Calculated properties

compound	symmetry	theory	calculated fundamental gap including spin–orbit effects [eV]
monoclinic Pd-Ag-Au compound PdAg4Au3	C2/m, No. 12	r²SCAN	0.00
La3Ir2Sn4	C2/m	r²SCAN	0.00
hexagonal BiInO2 (bismuth indium oxide)	P63/mmc, No. 194	HSE	0.00
monoclinic Cr-Pd-Au compound CrPd3Au	C2/c, No. 15	r²SCAN	0.00